Computed values

MACE-MPA-0 (machine-learned potential) run on LaYSc2O6 (P-3m1), +3% biaxial strain in the (10-10) plane finished: energy relative to the unstrained cell = 15.73 meV/atom, mean in-plane stress, positive in tension = 5.598 GPa
PBE run on YFe2BGe (Cmcm) finished: largest spin moment on one atom = 1.230 μB
PBEsol run on MgCdSSe (P3m1), +1.2% uniaxial strain along [11-20] finished: lowest optical phonon at the zone centre (negative if imaginary) = 47.56 cm⁻¹, mean electronic relative permittivity = 5.434, long-wavelength refractive index (mean over directions) = 2.331
HSE06@PBE run on In2GaAlS6 (P-6m2), at 2 GPa finished: calculated band gap = 1.44 eV